| Formula | Symmetry | System | Theory | Remark | Result |
|---|---|---|---|---|---|
| hexagonal Al<sub>3</sub>FeTi<sub>3</sub>Ge<sub>2</sub> | P-62m | - | r2SCAN + SOC | - | MAE/V -0.058 MJ/m³; E<sub>MAE</sub> -0.050 meV per magnetic atom |
| trigonal Sn<sub>2</sub>CuIr | P-3m1 | - | r2SCAN | - | zz component of the Ir electric-field-gradient tensor in its principal axis system -16.8 ×10²¹ V/m²; electric field gradient asymmetry η at the iridium nucleus 0.00; abs(C<sub>Q</sub>) for Ir 331 MHz; highest-frequency Ir NQR line 165 MHz |
| MnNi5Zn2 | I4/mmm | - | r2SCAN + SOC | - | MAE/V 0.0008 MJ/m³; E<sub>MAE</sub> 0.0002 meV per magnetic atom |
| Rh(001)/γ-LiAlO2-structured LiAlO<sub>2</sub>(100) stack | - | - | r2SCAN+rVV10 | this method failed a lab check: a work of adhesion's change between two substrates | ideal work of separation (W<sub>sep</sub>) 1.05 J m⁻²; work of adhesion (capped at twice the metal surface energy) 1.05 J m⁻² |
| tetragonal Cu<sub>2</sub>YSrO<sub>5</sub> | P4/mmm | - | r2SCAN | - | Néel temperature T<sub>N</sub> 273 K |
| η-carbide-type Ni<sub>2</sub>Ti<sub>4</sub>O | - | Ti 2p core level, reference: titanium, in space group 194 | r2SCAN | - | ΔBE 0.15 eV; final-state contribution to the core-level shift 0.08 eV |
| tetragonal AlW<sub>2</sub>B<sub>2</sub> | P4/mbm | - | r2SCAN | - | energy of the lowest plasmon mode 23.45 eV; hyperbolic bandwidth 0.00 eV |
| monoclinic Pt<sub>4</sub>Pd<sub>3</sub>Mn<sub>2</sub> | C2/m | - | r2SCAN + SOC | - | MAE/V 3.46 MJ/m³; E<sub>MAE</sub> 1.5 meV per magnetic atom |
| monoclinic Cu<sub>2</sub>Ba<sub>2</sub>O<sub>3</sub> | C2/m | - | GW (G₀W₀@r2SCAN) | - | calculated minimum direct energy gap 3.91 eV; quasiparticle weight at the valence band maximum 0.69; quasiparticle residue at the bottom of the conduction band 0.76; calculated E<sub>gap</sub> with SO coupling 3.66 eV; calculated spin-orbit-corrected direct band-gap energy 3.89 eV |
| Ruddlesden–Popper Ru<sub>2</sub>Sr<sub>3</sub>O<sub>7</sub> | I4/mmm | - | r2SCAN | - | quadratic spin-wave dispersion coefficient 154 meV Å²; exchange stiffness 1.6 pJ/m |
| beta-FeSe | P4/nmm | - | HSE06 | - | calculated energy band gap 2.04 eV |
| tetragonal Co<sub>2</sub>LaGe<sub>2</sub> | I4/mmm | - | r2SCAN | With all its spins parallel, the crystal lies 25 meV per spin above this order in r2SCAN, which is far less than in the model. So its spins don't follow the model, and none of these values can be relied on | width of the magnon spectrum 147 meV; largest spin-wave velocity 62 km s⁻¹ |
| ZnIn2SeS3 | P1 | - | r2SCAN+rVV10 | - | √⟨u_a²⟩ of Zn at 298 K 0.115 angstrom; RMS atomic displacement (Zn, b axis, 298 K) 0.117 angstrom; root-mean-square displacement of zinc along the c axis at 298 K 0.117 angstrom; √⟨u_a²⟩ of In at 298 K 0.115 angstrom; RMS atomic displacement (In, b axis, 298 K) 0.114 angstrom; root-mean-square displacement of indium along the c axis at 298 K 0.109 angstrom |
| defect chalcopyrite Al<sub>2</sub>ZnSe<sub>4</sub> | - | aluminum self-interstitial, in the growth that favours it most | r2SCAN with HSE06 band edges | - | formation energy with the Fermi level at midgap 0.88 eV |
| trigonal Ga<sub>2</sub>Mg<sub>2</sub>Se<sub>5</sub> | P-3m1 | - | HSE06 + SOC | - | undoped electrical conductivity over relaxation time along the a axis at 600 K 2.9e-05 ×10¹⁸ per Ω m s; undoped conductivity σ along lattice vector c divided by scattering time τ at 600 K 1.2e-05 ×10¹⁸ per Ω m s |
| YScIrO6 | P-31c | - | r2SCAN + SOC | - | local orbital moment on Ir with [0.64 0 1] as the spin quantisation axis -0.027 μ_B; local orbital moment on O with [0.64 0 1] as the spin quantisation axis 0.010 μ_B; Ir orbital moment for magnetization along [120] -0.020 μ_B; O orbital moment for magnetization along [120] 0.012 μ_B |